{"compound": "amorphous 1:2:1 indium-gallium-zinc oxide", "system": "In atom (with a share of the trapped electrons; neighbours O at 2.14, 2.25, 2.35, 2.54 and 2.54 Å; nearest metal Ga at 2.70 Å; 3.58 Å from the defect) at interstitial H (charge -1; as a hydroxyl; nearest metals Zn at 2.5 Å, Zn at 2.5 Å, Ga at 2.6 Å, Ga at 2.6 Å and Ga at 2.9 Å)", "method": "r2SCAN", "remark": "a learned potential made the glass; metals trap two of the electrons, and in HSE06 such forms are almost never as stable as charge +1; includes a lasting rearrangement of the glass", "number of s electrons gained within the atom's sphere on introducing the defect": 0.17}
{"compound": "amorphous oxide of In and Zn in the atomic ratio 1:1", "system": "In atom (with a share of the trapped electrons; neighbours O at 2.10, 2.16, 2.24 and 2.61 Å; H at 2.42 Å; nearest metal Zn at 2.63 Å; 1.6 Å from the defect) at an O vacancy with one H 2.0 Å away (charge -1; as H on metal; the missing O was bonded to 1 In and 3 Zn; the metals nearest to the vacant site are In at 1.6 Å, Zn at 1.9 Å, Zn at 2.1 Å, Zn at 2.6 Å and Zn at 3.3 Å)", "method": "r2SCAN", "remark": "a learned potential made the glass; it may ionize in a larger cell; metals trap two of the electrons, and in HSE06 such forms are almost never as stable as charge +1", "number of s electrons gained within the atom's sphere on introducing the defect": 0.12}
{"compound": "amorphous In-Ga-Zn oxide (In:Ga:Zn = 3:1:1)", "system": "In atom (with a share of the trapped electrons; neighbours O at 2.14, 2.16, 2.24 and 2.30 Å; nearest metal In at 2.91 Å; 1.85 Å from the defect) at an O vacancy with one H 3.4 Å away (charge -1; as H on metal; the missing O was bonded to 2 In, 1 Ga and 1 Zn; the metals nearest to the vacant site are In at 1.9 Å, In at 1.9 Å, In at 2.5 Å, Zn at 2.5 Å and Ga at 3.3 Å)", "method": "r2SCAN", "remark": "a learned potential made the glass; metals trap two of the electrons, and in HSE06 such forms are almost never as stable as charge +1", "number of s electrons gained within the atom's sphere on introducing the defect": 0.11}
{"compound": "amorphous In2O3", "system": "In atom (with a share of the trapped electrons; neighbours O at 2.07, 2.12, 2.17 and 2.50 Å; nearest metal In at 2.89 Å; 1.9 Å from the defect) at an O vacancy with one H 3.3 Å away (charge -1; as H on metal; the missing O was bonded to 3 In; the metals nearest to the vacant site are In at 1.4 Å, In at 1.9 Å, In at 2.3 Å, In at 3.1 Å and In at 3.8 Å)", "method": "r2SCAN", "remark": "a learned potential made the glass; metals trap two of the electrons, and in HSE06 such forms are almost never as stable as charge +1", "number of s electrons gained within the atom's sphere on introducing the defect": 0.09}
{"compound": "amorphous In-Ga oxide (In:Ga = 3:1)", "system": "In atom (with a share of the trapped electrons; neighbours O at 2.04, 2.23, 2.25, 2.37 and 2.39 Å; nearest metal In at 2.87 Å; 1.96 Å from the defect) at an O vacancy (charge 0; the missing O was bonded to 3 In and 1 Ga; nearest metals In at 1.8 Å, In at 2.0 Å, Ga at 2.1 Å, In at 2.7 Å and Ga at 3.7 Å)", "method": "r2SCAN", "remark": "a learned potential made the glass; it may ionize in a larger cell", "number of s electrons gained within the atom's sphere on introducing the defect": 0.08}
{"compound": "amorphous In-Ga oxide (In:Ga = 1:5)", "system": "In atom (with a share of the trapped electrons; neighbours O at 2.18, 2.19, 2.19, 2.21 and 2.53 Å; nearest metal In at 2.86 Å; 3.7 Å from the defect) at interstitial H (charge -1; as a hydroxyl; nearest metals Ga at 2.5 Å, Ga at 2.6 Å, Ga at 2.8 Å, Ga at 3.0 Å and Ga at 3.2 Å)", "method": "r2SCAN", "remark": "a learned potential made the glass; metals trap two of the electrons, and in HSE06 such forms are almost never as stable as charge +1; includes a lasting rearrangement of the glass", "number of s electrons gained within the atom's sphere on introducing the defect": 0.07}
{"compound": "a-Ga₂O₃", "system": "Ga atom (with a share of the trapped electrons; neighbours O at 1.88, 1.88 and 1.97 Å; nearest metal Ga at 2.45 Å; 3.74 Å from the defect) at interstitial H (charge -1; as a hydroxyl; nearest metals Ga at 2.3 Å, Ga at 2.5 Å, Ga at 2.7 Å, Ga at 2.8 Å and Ga at 3.0 Å)", "method": "r2SCAN", "remark": "a learned potential made the glass; metals trap two of the electrons; includes a lasting rearrangement of the glass", "number of s electrons gained within the atom's sphere on introducing the defect": 0.09}
{"compound": "amorphous oxide of In and Ga in the atomic ratio 2:1", "system": "In atom (with a share of the trapped electrons; neighbours O at 2.19, 2.22, 2.28 and 2.42 Å; nearest metal Ga at 2.94 Å; 1.74 Å from the defect) at an O vacancy (charge 0; the missing O was bonded to 3 In; nearest metals In at 1.7 Å, In at 2.0 Å, In at 2.2 Å, In at 3.2 Å and In at 3.3 Å)", "method": "r2SCAN", "remark": "a learned potential made the glass", "number of s electrons gained within the atom's sphere on introducing the defect": 0.15}
{"compound": "amorphous oxide of Ga and Zn in the atomic ratio 2:1", "system": "Ga atom (with a share of the trapped electrons; neighbours O at 1.83, 1.89 and 1.90 Å; nearest metal Ga at 2.47 Å; 1.27 Å from the defect) at an O vacancy with one H 3.5 Å away (charge -1; as H on metal; the missing O was bonded to 2 Ga and 1 Zn; the metals nearest to the vacant site are Ga at 1.3 Å, Ga at 1.8 Å, Zn at 2.1 Å, Ga at 3.2 Å and Ga at 3.5 Å)", "method": "r2SCAN", "remark": "a learned potential made the glass; metals trap two of the electrons", "number of s electrons gained within the atom's sphere on introducing the defect": 0.08}
{"compound": "amorphous oxide of In and Zn in the atomic ratio 1:3", "system": "Zn atom (with a share of the trapped electrons; neighbours O at 1.95, 2.02 and 2.12 Å; nearest metal Zn at 2.48 Å; 1.62 Å from the defect) at an O vacancy (charge 0; the missing O was bonded to 4 Zn; nearest metals Zn at 1.6 Å, Zn at 1.8 Å, Zn at 1.9 Å, Zn at 2.1 Å and Zn at 3.5 Å)", "method": "r2SCAN", "remark": "a learned potential made the glass", "number of s electrons gained within the atom's sphere on introducing the defect": 0.06}
{"compound": "amorphous oxide of Ga and Zn in the atomic ratio 1:1", "system": "Zn atom (with a share of the trapped electrons; neighbours O at 1.92, 1.96 and 2.11 Å; nearest metal Ga at 2.42 Å; 2.41 Å from the defect) at interstitial H (charge -1; as a hydroxyl; nearest metals Zn at 2.4 Å, Zn at 2.5 Å, Ga at 2.6 Å, Ga at 2.7 Å and Zn at 2.7 Å)", "method": "r2SCAN", "remark": "a learned potential made the glass; metals trap two of the electrons; includes a lasting rearrangement of the glass", "number of s electrons gained within the atom's sphere on introducing the defect": 0.09}
{"compound": "amorphous Ga-Zn oxide (Ga:Zn = 5:1)", "system": "Ga atom (with a share of the trapped electrons; neighbours O at 1.86, 1.87 and 1.94 Å; nearest metal Ga at 2.41 Å; 3.94 Å from the defect) at interstitial H (charge -1; as a hydroxyl; nearest metals Ga at 2.4 Å, Ga at 2.5 Å, Ga at 2.6 Å, Ga at 3.1 Å and Ga at 3.2 Å)", "method": "r2SCAN", "remark": "a learned potential made the glass; metals trap two of the electrons; includes a lasting rearrangement of the glass", "number of s electrons gained within the atom's sphere on introducing the defect": 0.09}
{"compound": "amorphous In-Ga-Zn oxide (In:Ga:Zn = 3:2:1)", "system": "Ga atom (with a share of the trapped electrons; neighbours O at 1.86, 1.87 and 1.89 Å; nearest metal In at 2.53 Å; 1.68 Å from the defect) at an O vacancy holding one H (charge -1; as H on metal; the missing O was bonded to 2 In and 1 Ga; nearest metals Ga at 1.7 Å, In at 1.8 Å, In at 2.2 Å, Ga at 3.1 Å and Ga at 3.4 Å)", "method": "r2SCAN", "remark": "a learned potential made the glass; it may ionize in a larger cell; metals trap two of the electrons, and in HSE06 such forms are almost never as stable as charge +1", "number of s electrons gained within the atom's sphere on introducing the defect": 0.11}
{"compound": "amorphous oxide of In and Ga in the atomic ratio 1:2", "system": "In atom (with a share of the trapped electrons; neighbours O at 2.19, 2.21, 2.26, 2.29 and 2.44 Å; nearest metal Ga at 2.58 Å; 2.74 Å from the defect) at interstitial H (charge -1; as a hydroxyl; nearest metals Ga at 2.4 Å, In at 2.7 Å, Ga at 2.8 Å, Ga at 3.1 Å and Ga at 3.2 Å)", "method": "r2SCAN", "remark": "a learned potential made the glass; metals trap two of the electrons, and in HSE06 such forms are almost never as stable as charge +1; includes a lasting rearrangement of the glass", "number of s electrons gained within the atom's sphere on introducing the defect": 0.12}
{"compound": "amorphous 2:1:3 indium-gallium-zinc oxide", "system": "In atom (with a share of the trapped electrons; neighbours O at 2.08, 2.30, 2.30, 2.37 and 2.51 Å; nearest metal In at 2.72 Å; 4.16 Å from the defect) at interstitial H (charge -1; as a hydroxyl; nearest metals Ga at 2.3 Å, Zn at 2.6 Å, Ga at 2.6 Å, In at 2.8 Å and In at 2.8 Å)", "method": "r2SCAN", "remark": "a learned potential made the glass; metals trap two of the electrons, and in HSE06 such forms are almost never as stable as charge +1; includes a lasting rearrangement of the glass", "number of s electrons gained within the atom's sphere on introducing the defect": 0.10}
{"compound": "amorphous In-Ga-Zn oxide (In:Ga:Zn = 2:3:1)", "system": "Ga atom (with a share of the trapped electrons; neighbours O at 1.83, 1.90 and 1.90 Å; nearest metal In at 2.59 Å; 2.18 Å from the defect) at an O vacancy (charge 0; the missing O was bonded to 2 In, 1 Ga and 1 Zn; nearest metals In at 1.9 Å, Ga at 2.2 Å, Zn at 2.4 Å, In at 2.8 Å and Ga at 3.5 Å)", "method": "r2SCAN", "remark": "a learned potential made the glass", "number of s electrons gained within the atom's sphere on introducing the defect": 0.09}
{"compound": "amorphous oxide of In and Zn in the atomic ratio 1:2", "system": "Zn atom (with a share of the trapped electrons; neighbours O at 2.00, 2.00 and 2.15 Å; nearest metal Zn at 2.35 Å; 3.92 Å from the defect) at interstitial H (charge -1; as a hydroxyl; nearest metals Zn at 2.2 Å, In at 2.5 Å, Zn at 2.5 Å, Zn at 2.6 Å and Zn at 2.7 Å)", "method": "r2SCAN", "remark": "a learned potential made the glass; it may ionize in a larger cell; metals trap two of the electrons, and in HSE06 such forms are almost never as stable as charge +1; includes a lasting rearrangement of the glass", "number of s electrons gained within the atom's sphere on introducing the defect": 0.09}